Pnma Fe3C(011) on P41212 MgAs4(100) by r2SCAN+rVV10 with HSE06 band edges (remark: this method failed a lab check: a barrier's change between two metals on one substrate) -> n-SBH 0.954 eV, p-SBH 0.448 eV
P63/mmc Co(0001) on P-3m1 Mg3Sb2(10-11) by r2SCAN+rVV10 with HSE06 band edges (remark: this method failed a lab check: a barrier's change between two metals on one substrate) -> n-SBH -0.128 eV, p-SBH 0.645 eV
Ta₂Se₃(101̄) contact on NaTlO₂(101̄4) by r2SCAN+rVV10 with HSE06 band edges (remark: this method failed a lab check: a barrier's change between two metals on one substrate) -> n-SBH -0.222 eV, p-SBH 2.05 eV
Fm-3m Al(100) on Pa-3 ZnSe2(100) by r2SCAN+rVV10 with HSE06 band edges (remark: this method failed a lab check: a barrier's change between two metals on one substrate) -> n-SBH 1.53 eV, p-SBH 0.124 eV
Pt(100) contact on Sc₂O₃(100), coincidence cell 3 by r2SCAN+rVV10 with HSE06 band edges (remark: this method failed a lab check: a barrier's change between two metals on one substrate) -> n-SBH 2.69 eV, p-SBH 2.99 eV
Ti₂AlN(0001) contact on rhombohedral Ga₂O₃(0001) by r2SCAN+rVV10 with HSE06 band edges (remark: this method failed a lab check: a barrier's change between two metals on one substrate) -> n-SBH 0.160 eV, p-SBH 4.47 eV
P63/mmc TaS2(0001) on P-3c1 Mg4Nb2O9(0001) by r2SCAN+rVV10 with HSE06 band edges (remark: this method failed a lab check: a barrier's change between two metals on one substrate) -> n-SBH 4.39 eV, p-SBH 0.860 eV
HoRh(100) contact on CaO(100), coincidence cell 2 by r2SCAN+rVV10 with HSE06 band edges (remark: this method failed a lab check: a barrier's change between two metals on one substrate; 4f levels left out) -> n-SBH 1.82 eV, p-SBH 3.49 eV
Sc(0001)/1L WS₂ junction by r2SCAN+rVV10 with HSE06 band edges (remark: this method failed a lab check: a barrier's change between two contacts, against spectra) -> n-SBH 0.676 eV, p-SBH 1.39 eV
Au(111) contact on Al₂Ge₂O₇(110), coincidence cell 3 by r2SCAN+rVV10 with HSE06 band edges (remark: this method failed a lab check: a barrier's change between two metals on one substrate) -> n-SBH 3.51 eV, p-SBH 2.15 eV
Fddd TiGe2(010) on P42/mnm FeGa3(111), fit 2 by r2SCAN+rVV10 with HSE06 band edges (remark: this method failed a lab check: a barrier's change between two metals on one substrate) -> n-SBH 0.383 eV, p-SBH 0.538 eV
P63/mmc Ti2InN(0001) on P-421m BaS3(100) by r2SCAN+rVV10 with HSE06 band edges (remark: this method failed a lab check: a barrier's change between two metals on one substrate) -> n-SBH 2.08 eV, p-SBH 0.370 eV
Sb(011̄2)/1L MoS₂ junction by r2SCAN+rVV10 with HSE06 band edges (remark: this method failed a lab check: a barrier's change between two contacts, against spectra) -> n-SBH 0.307 eV, p-SBH 1.77 eV
Im-3m Cr(111) on Cmc21 ZrGeTe4(010) by r2SCAN+rVV10 with HSE06 band edges (remark: this method failed a lab check: a barrier's change between two metals on one substrate) -> n-SBH 0.600 eV, p-SBH 0.0384 eV
Mo(110) contact on MgPdF₆(011̄2) by r2SCAN+rVV10 with HSE06 band edges (remark: this method failed a lab check: a barrier's change between two metals on one substrate) -> n-SBH 1.12 eV, p-SBH 3.12 eV
Td-MoTe₂/1L SnSe₂ junction by r2SCAN+rVV10 with HSE06 band edges (remark: this method failed a lab check: a barrier's change between two contacts, against spectra) -> n-SBH 0.193 eV, p-SBH 1.24 eV